DFT results

vdW-DF2 gives the Fe_Co defect in CoPt3 (I4/mmm) (1 in 8) a density of electronic states g(E) within roughly 0.4 eV on either side of the Fermi level of 1.299 states/eV per atom, a spin polarization around the Fermi energy of -22.65 %, a total spin moment per cell of 21.08 μ_B and a maximum site-projected spin moment of 2.880 μ_B. r2SCAN gives AuCuSn2 (R-3) a density of electronic states g(E) within roughly 0.4 eV on either side of the Fermi level of 0.331 states/eV per atom. LDA gives a nanosheet of CoITe (Pmmn) (3 layers) a density of electronic states g(E) within roughly 0.2 eV on either side of the Fermi level of 0.511 states/eV per atom. HSE06 predicts that the neutral V_Au defect (next to 1 Au, 5 Hf and 4 Rh) in Au3Hf2Rh (P4mm) (24-atom cell, from the pure elements) (remark: doubtful: it includes the strain energy of another functional's geometry) has a formation enthalpy of 1.9 eV. r2SCAN predicts that a neutral Y-on-Ga antisite (5-fold site) in YPtGa4 (P21/m) (24-atom cell) has a density of electronic states g(E) within roughly 0.4 eV on either side of the Fermi level of 0.291 states/eV per atom. BEEF-vdW predicts that a neutral Sc vacancy in ScPtPd2 (P4/mmm) (32-atom cell) has a density of electronic states g(E) within roughly 0.4 eV on either side of the Fermi level of 0.815 states/eV per atom. HSE06 predicts that a CsRbSe4Y2(11-20) slab (P-6m2) (10.4 Å film) has a surface energy γ of 0.5 J m-2. HSE12 predicts that an Ag4AuPd(100) slab (C2/m) (17.0 Å film) (remark: doubtful: it includes the strain energy of another functional's geometry) has a surface energy γ of 0.9 J m-2. PBEsol predicts that Zn substituting for Au (6-fold site) in LaAu5 (P6/mmm) (6.67% Zn) has a density of electronic states g(E) within roughly 0.4 eV on either side of the Fermi level of 0.574 states/eV per atom. PBEsol gives the neutral Co_Fe defect in CoFePt2 (I4/mmm) (32-atom cell, from the pure elements) a formation enthalpy of 0.4 eV. PBEsol predicts that the (010) surface of WInO4 (Cmmm) (3.5 Å film) has a density of electronic states g(E) within roughly 0.2 eV on either side of the Fermi level of 0.519 states/eV per atom. HISS+SOC predicts that the (010) surface of SrAgBiSe3 (P21/m) (6.3 Å film) has an ionization potential (IP) of 5.4 eV. r2SCAN predicts that the Al_Nb defect in NbS (P3m1) (1 in 18) has an a-axis length of 3.297 Å, a c-axis lattice parameter of 3.317 Å, an avg. dopant–NN distance (6 neighbors) of 2.487 Å and a change in average atomic volume of 0.085 %. HSEsol predicts that a nanosheet of HfO6SiSn2 (R3) (1 layer) has a computed E_g^dir of 4.992 eV. PBEsol predicts that a CuNiSc(110) slab (I4mm) (9.0 Å film) has a density of electronic states g(E) within roughly 0.2 eV on either side of the Fermi level of 0.742 states/eV per atom. AM05 predicts that ordered Sn0.2Ge0.6Si0.2 (Cm) has a density of electronic states g(E) within roughly 0.4 eV on either side of the Fermi level of 0.070 states/eV per atom.